{"compound": "HfO2", "space_group": "Pca21", "system": "Si on Hf's site next to Si on Hf's site, charge -1, spin 1/2, about C1 symmetry, nucleus: O with 3 Hf at 2.07 to 2.12 Å, 2.85 Å from the atom with the most spin", "method": "r2SCAN on HSE06 geometries", "remark": "this charge is never the stable one; the electron may be partly the host's own; in a test radical the isotropic part was over 25% off the all-electron value", "¹⁷O Fermi contact term [MHz]": -50.2, "electron–nuclear dipolar coupling constant T for ¹⁷O (A∥ = A_iso + 2T) [MHz]": -7.02}
{"compound": "monoclinic ZrO2", "space_group": "P21/c", "system": "vanadium replacing Zr, charge -1, spin 1, about C1 symmetry, nucleus: O with 1 V at 2.02 Å and 2 Zr at 2.03 to 2.13 Å, 2.02 Å from the atom with the most spin", "method": "PBEsol on HSE06 geometries", "¹⁷O Fermi contact term [MHz]": 2.05, "electron–nuclear dipolar coupling constant T for ¹⁷O (A∥ = A_iso + 2T) [MHz]": -1.23, "CQ(¹⁷O) [MHz]": -1.23, "net spin within the atom's Voronoi cell [electrons]": 0.014}
{"compound": "ordered AlSb0.5As0.5", "space_group": "P-4m2", "system": "point defect F(Sb), ordered phase of the alloy", "method": "r2SCAN+rVV10", "nearest-neighbour F–Al distance, charge state +2 [Å]": 1.88, "displacement of F from the lattice site in charge state +2 [Å]": 1.20, "nearest-neighbour F–Al distance, charge state 0 [Å]": 1.88, "displacement of F from the lattice site in charge state 0 [Å]": 1.43}
{"compound": "zircon-type HfSiO4", "system": "point defect Au(i)", "method": "HSE06 hybrid DFT", "nearest-neighbour Au–O distance, charge state +3 [Å]": 1.95, "nearest-neighbour Au–O distance, charge state +2 [Å]": 2.00, "nearest-neighbour Au–O distance, charge state +1 [Å]": 2.02, "nearest-neighbour Au–Si distance, charge state -1 [Å]": 2.24}
{"compound": "hydroxylated α-cristobalite SiO2(101) (single silanols, 4.9 OH/nm²)", "system": "reaction O-InMe2* + OH → O-InMe(OH)* + Me (ligand's substitution by a radical; following O-H* + InMe3 → O-InMe2* + CH4; the grafted In is bonded to one O and one OH of the surface), calculated in a cell of 1.63 square nanometers", "method": "RPBE//r2SCAN+rVV10", "remark": "not checked against measurements; no saddle was found; the barrier from the intact adsorbed state is unknown", "overall energy barrier including desorption (largest rise from any state to a subsequent one) [eV]": 0.03}
{"compound": "4H-SiC", "space_group": "P63mc", "system": "Ge on Si's site next to Si on C's site, on the hexagonal site of Si and the quasi-cubic site of C, net spin 1 μB at charge +1 and 0 μB at charge 0", "method": "HISS", "remark": "the same atoms are lower as another defect; the carrier changes its orbital on the way; such barriers missed their lab check, and real ones can be far lower", "ΔEb for h⁺ capture (Marcus), initial charge state 0 [eV]": 0.00}
{"compound": "amorphous Ga-Zn oxide (Ga:Zn = 1:1)", "system": "O atom (bonded to 2 Ga and 1 Zn; 3.69 Å from the defect) at an O vacancy (charge +2; the missing O was bonded to 2 Ga and 1 Zn; nearest metals Zn at 1.5 Å, Ga at 2.1 Å, Ga at 2.9 Å, Zn at 3.1 Å and Ga at 3.3 Å)", "method": "LAK on r2SCAN geometries", "remark": "such values missed their lab check; a learned potential made the glass; includes a lasting rearrangement of the glass", "¹⁷O C_Q [MHz]": 4.75}
{"compound": "HfSi2", "space_group": "Cmcm", "system": "C49 phase (c < a < b setting), (100)[001] shear, remaining stress components relaxed to zero", "method": "r2SCAN meta-GGA", "remark": "past the first instability in r2SCAN", "shear component of the Cauchy stress at an imposed shear strain of 14% [GPa]": 15.1, "shear component of the Cauchy stress at an imposed shear strain of 17.5% [GPa]": 16.9, "shear component of the Cauchy stress at an imposed shear strain of 21% [GPa]": 17.8, "shear component of the Cauchy stress at an imposed shear strain of 24.5% [GPa]": 18.0, "shear component of the Cauchy stress at an imposed shear strain of 28% [GPa]": 17.4}
{"compound": "the aqueous cleavage of the Si-N bond of Si(NH2)3-NH2 (a cluster model of silicon nitride) by NH3", "system": "3 further explicit waters, etchant at 1 mol/L, associative path", "method": "ωB97M-V/C-PCM//B3LYP-D4", "remark": "this method missed its lab check", "ΔG(separated reactants → reactant complex) at 25 °C [kJ/mol]": 26.9, "G(TS1) − G(separated reactants) for Si–N formation at 25 °C [kJ/mol]": 66.6, "free energy of intermediate 1 (adduct) at 25 °C with respect to the separated reactants [kJ/mol]": 68.0, "Gibbs free energy of the second transition state (H transfer) relative to the separated reactants at 25 °C [kJ/mol]": 86.4, "second-intermediate free energy referenced to the free reactants (adduct, 25 °C) [kJ/mol]": 76.3, "Gibbs free energy of TS3 (H transfer) relative to the separated reactants at 25 °C [kJ/mol]": 87.5}
{"compound": "the reaction Co(acac)2* → Co(CH3C(O)CHC(CH2)O)(acac)* + H* on Si-terminated CoSi2(111) precovered with 16.1 Si per nm²", "system": "1.49 nm² cell, acac: acetylacetonate", "method": "harmonic transition-state theory on rev-vdW-DF2", "remark": "this method missed its lab check on clean surfaces' barriers; may be too fast, as any rise to the separated fragments isn't counted", "log10 of the forward rate constant in s⁻¹ at 200 °C": 2.6, "log10 of the forward rate constant in s⁻¹ at 300 °C": 4.2, "log10 of the forward rate constant in s⁻¹ at 400 °C": 5.4, "log10 of the fraction of gas-phase collisions with the surface that lead to reaction at 300 °C": 0.0}
{"compound": "AlH(CH3)2* dissociation to Al(CH3)2* and H* on the Al/Co-terminated CoAl(110) surface with 17.6 preadsorbed Co atoms per nm²", "system": "0.91 nm² of surface per periodic cell", "method": "rev-vdW-DF2", "remark": "this method missed its lab check on clean surfaces' barriers; no saddle, as the path falls straight to the products; a reactant or product has no intact minimum; further bonds break past the saddle", "apparent barrier along the proposed path, referenced to the gas-phase reactant [eV]": -1.69}
{"compound": "gas-phase reaction Cr(CO)5(PH3)⁻ (weakly bound complex) → Cr(CO)4(PH3)⁻ + CO", "method": "ωB97M-V//ωB97X-D3(BJ)", "remark": "not checked against measurements", "0 K dissociation energy [eV]": 0.79}